DFT results

Within PET-MAD-S 1.6 (machine-learned potential), SnGeSeTe in #160 (remark: doubtful: it relaxed to a cell whose proportions differ from the given one's by over 8%) is found to have an E$_f$ of -0.22 eV per atom.

Within DFT-r2SCAN, anti-NiAs-type RhB is found to have an E$_f$ of -0.43 eV per atom.

MgSc$_5$Se$_6$ in #12 was studied in r2SCAN+D3(BJ)-ATM (remark: doubtful: it includes the strain energy of another functional's geometry), where its E$_f$ equals -1.77 eV per atom.

Ta$_2$CuPtPd$_{12}$ in #139 was studied in DFT-HSE06, where its E$_f$ equals -0.44 eV per atom.

Sr$_2$SiO$_4$ in #70 was studied in r2SCAN+D4 (remark: doubtful: it includes the strain energy of another functional's geometry), where its E$_f$ equals -3.31 eV per atom. Experimentally, Sr2SiO4 (phase not stated) has a formation enthalpy of -2304.5 kJ/mol (298 K).

Sr$_3$HfAl$_2$O$_9$ in #164 was studied in DFT-r2SCAN, where its E$_f$ equals -3.10 eV per atom.

Within MACE-MPA-0 (machine-learned potential), Pt$_2$Pd$_7$ in #162 is found to have an E$_f$ of -0.02 eV per atom.

Ti$_3$Al$_7$ in #12 was studied in SCAN+rVV10 (remark: doubtful: it includes the strain energy of another functional's geometry), where its E$_f$ equals -0.44 eV per atom.

Within DFT-HSE06, Sr4Ir2Cd3In in Cm is found to have an E$_f$ of -0.30 eV per atom.

Within r2SCAN+rVV10, Pd$_6$NiIn$_5$ in #71 is found to have an E$_f$ of -0.48 eV per atom.

Within DFT-PBEsol, HfZrMnSi$_2$ in #12 is found to have an E$_f$ of -0.84 eV per atom.

Cd$_2$ZnSeTe$_2$ in #8 was studied in r2SCAN-L (remark: doubtful: it includes the strain energy of another functional's geometry), where its E$_f$ equals -0.59 eV per atom.

Within DFT-PBEsol, SnCd$_3$Se$_4$ in #121 is found to have an E$_f$ of -0.43 eV per atom.

Within DFT-r2SCAN, Mg$_3$La$_4$Y in #123 is found to have an E$_f$ of -0.08 eV per atom.

CaLaRh$_2$Sn$_4$ in #2 was studied in DFT (LDA) (remark: doubtful: it includes the strain energy of another functional's geometry), where its E$_f$ equals -0.76 eV per atom.

Within DFT-PBEsol, Mg$_2$SeTe in #160 is found to have an E$_f$ of -1.00 eV per atom.

Within vdW-DF2, Pb$_4$Si$_4$Ge$_3$C$_5$ in #44 is found to have an E$_f$ of 0.57 eV per atom.

Within DFT-r2SCAN, RbIn$_3$ in #119 is found to have an E$_f$ of -0.25 eV per atom.

LaZrTe$_3$ in #12 was studied in DFT-r2SCAN, where its E$_f$ equals -1.41 eV per atom.

Within DFT-PBEsol, MgLa$_3$Pt$_2$AuIn$_2$ in #38 is found to have an E$_f$ of -0.88 eV per atom.

Within PET-MAD-S 1.6 (machine-learned potential), Cd$_5$SSe$_3$Te in #160 is found to have an E$_f$ of -0.72 eV per atom.

La$_2$PdAgGe$_2$ in #187 was studied in DFT-PBEsol, where its E$_f$ equals -0.79 eV per atom.

MgZn3Se2Te2 in Cmm2 was studied in PET-OMat-S (machine-learned potential), where its E$_f$ equals -0.68 eV per atom.

Ba$_2$Pd$_4$As$_2$BiSb in #63 was studied in MS-PBEl (remark: doubtful: it includes the strain energy of another functional's geometry), where its E$_f$ equals -0.78 eV per atom.